Calculated properties

crystal	space group	system	theory	result
platinum germanide (Pt2Ge3)	Pnma, orthorhombic	(001) slab, 9.3 Å thin film	DFT-PBEsol	N(E) within ~0.2 eV of E_F 0.340 states/eV per atom
Co-Ag compound CoAg	P-6m2, hexagonal	(11-20) slab, 8.0 Å thin film	DFT-PBEsol	N(E) within ~0.2 eV of E_F 1.063 states/eV per atom; largest local spin magnetic moment μ_spin 1.776 Bohr magnetons